We ran r2SCAN+rVV10 with HSE06 band edges on P21/m HfSe3(001) on I4/mcm RbN3(001) and found that its Ev(HfSe3) - Ev(RbN3) is 0.15 eV and its Ec(HfSe3) - Ec(RbN3) is -4.58 eV.
We ran r2SCAN+rVV10 with HSE06 band edges on a CuAlSe2(101) (I-42d)/Y3Al5O12(110) (Ia-3d) heterostructure and found that its Ev(CuAlSe2) - Ev(Y3Al5O12) is 2.61 eV and its Ec(CuAlSe2) - Ec(Y3Al5O12) is -1.33 eV.
We ran r2SCAN+rVV10 with HSE06 band edges on a HfS3(001) (P21/m)/GaN(11-20) (P63mc) heterostructure and found that its Ev(HfS3) - Ev(GaN) is -0.62 eV and its Ec(HfS3) - Ec(GaN) is -1.88 eV.
We ran r2SCAN+rVV10 with dielectric-dependent hybrid r2SCAN band edges on a CuGaSe2(110) (I-42d)/GaP(110) (F-43m) heterostructure and found that its Ev(CuGaSe2) - Ev(GaP) is 0.29 eV.
When Fd-3m Si(110) on I-42d CuGaS2(110) is calculated with r2SCAN+rVV10 with HSE06 band edges (remark: not checked against measurements), the Ev(Si) - Ev(CuGaS2) is 0.89 eV and the Ec(Si) - Ec(CuGaS2) is -0.18 eV.
We ran r2SCAN+rVV10 with HSE06 band edges on a GaSb(110) (F-43m)/ScTaO4(110) (P2/c) heterostructure and found that its Ev(GaSb) - Ev(ScTaO4) is 4.23 eV and its Ec(GaSb) - Ec(ScTaO4) is -0.95 eV.
We ran r2SCAN+rVV10 with HSE06 band edges on a BaSb2O6(10-11) (P-31m)/ZnS(110) (F-43m) heterostructure and found that its Ev(BaSb2O6) - Ev(ZnS) is -2.50 eV and its Ec(BaSb2O6) - Ec(ZnS) is -1.03 eV.
When a LaAlO3(110) (Pm-3m)/Te(10-10) (P3121) heterostructure is calculated with r2SCAN+rVV10 with HSE06 band edges, the Ev(LaAlO3) - Ev(Te) is -2.65 eV and the Ec(LaAlO3) - Ec(Te) is 1.81 eV.
We ran r2SCAN+rVV10 with HSE06 band edges on P-3m1 CaCd2P2(10-11) on I-42d MgGeP2(110) and found that its Ev(CaCd2P2) - Ev(MgGeP2) is 0.85 eV and its Ec(CaCd2P2) - Ec(MgGeP2) is 0.39 eV.
We ran r2SCAN+rVV10 with HSE06 band edges on an As2Te3(201) (C2/m)/Cu2HgSiTe4(001) (I-42m) heterostructure and found that its Ev(As2Te3) - Ev(Cu2HgSiTe4) is -0.45 eV and its Ec(As2Te3) - Ec(Cu2HgSiTe4) is -0.48 eV.
When a MgGeAs2(100) (I-42d)/BeSe(100) (F-43m) heterostructure is calculated with r2SCAN+rVV10 with HSE06 band edges, the Ev(MgGeAs2) - Ev(BeSe) is 0.48 eV and the Ec(MgGeAs2) - Ec(BeSe) is -1.34 eV.
We ran r2SCAN+rVV10 with HSE06 band edges on F-43m NbFeSb(110) on F-43m BeS(110) and found that its Ev(NbFeSb) - Ev(BeS) is 1.83 eV and its Ec(NbFeSb) - Ec(BeS) is -1.00 eV.
We ran r2SCAN+rVV10 with HSE06 band edges on P63/mmc Al5C3N(0001) on I4/mmm OsAl2(101) and found that its Ev(Al5C3N) - Ev(OsAl2) is -1.82 eV and its Ec(Al5C3N) - Ec(OsAl2) is -0.55 eV.
When C2/m Y2Si2O7(110) on R-3m NaLuS2(0001) is calculated with r2SCAN+rVV10 with HSE06 band edges, the Ev(Y2Si2O7) - Ev(NaLuS2) is -2.02 eV and the Ec(Y2Si2O7) - Ec(NaLuS2) is 1.35 eV.
We ran r2SCAN+rVV10 with HSE06 band edges on a V2O5(001) (P21/m)/GeSb2Te4(0001) (R-3m) heterostructure and found that its Ev(V2O5) - Ev(GeSb2Te4) is -2.68 eV.
When a MgBr2(0001) (P-3m1)/ZrMo2O8(20-1) (C2/c) heterostructure is calculated with r2SCAN+rVV10 with HSE06 band edges, the Ev(MgBr2) - Ev(ZrMo2O8) is 1.56 eV and the Ec(MgBr2) - Ec(ZrMo2O8) is 2.69 eV.
When an InGaP2(100) (P-4m2) [zincblende (110)]/SrAu2O4(110) (I41/a) heterostructure is calculated with r2SCAN+rVV10 with HSE06 band edges, the Ev(InGaP2) - Ev(SrAu2O4) is 1.53 eV and the Ec(InGaP2) - Ec(SrAu2O4) is 0.18 eV.
We ran r2SCAN+rVV10 with HSE06 band edges on I-42d ZnGeP2(110) on P-3m1 SrMg2As2(0001) and found that its Ev(ZnGeP2) - Ev(SrMg2As2) is -0.12 eV and its Ec(ZnGeP2) - Ec(SrMg2As2) is -0.12 eV.
When R-3m LaCuO2(01-12) on F-43m AlAs(110) is calculated with r2SCAN+rVV10 with HSE06 band edges, the Ev(LaCuO2) - Ev(AlAs) is -1.49 eV and the Ec(LaCuO2) - Ec(AlAs) is 0.34 eV.
We ran r2SCAN+rVV10 with HSE06 band edges on a Ba3Nb2O8(01-12) (R-3m)/MnSe(100) (Fm-3m) heterostructure and found that its Ev(Ba3Nb2O8) - Ev(MnSe) is -3.82 eV and its Ec(Ba3Nb2O8) - Ec(MnSe) is 0.17 eV.
Measurements on the interface of Si with AlN find a valence band offset of 2.8 eV (in size, film, XPS) and a conduction band offset of 2.3 eV (AlN's edge is the higher, film, evaluated from XPS band alignment). When P63mc AlN(11-20) on Fd-3m Si(110) is calculated with r2SCAN+rVV10 with HSE06 band edges (remark: this method missed its lab check), the Ev(AlN) - Ev(Si) is -2.83 eV and the Ec(AlN) - Ec(Si) is 1.70 eV.
When an InPS4(100) (I-4)/Ba3W2O9(11-20) (R-3c) heterostructure is calculated with r2SCAN+rVV10 with HSE06 band edges, the Ev(InPS4) - Ev(Ba3W2O9) is -1.40 eV and the Ec(InPS4) - Ec(Ba3W2O9) is -2.86 eV.
We ran r2SCAN+rVV10 with HSE06 band edges on a SiC(110) (F-43m)/Rb2S(110) (Fm-3m) heterostructure and found that its Ev(SiC) - Ev(Rb2S) is 0.45 eV and its Ec(SiC) - Ec(Rb2S) is -0.29 eV.
We ran r2SCAN+rVV10 with HSE06 band edges on a CoAsS(010) (Pca21)/PbSb2O6(10-12) (P-31m) heterostructure and found that its Ev(CoAsS) - Ev(PbSb2O6) is 0.92 eV and its Ec(CoAsS) - Ec(PbSb2O6) is -0.51 eV.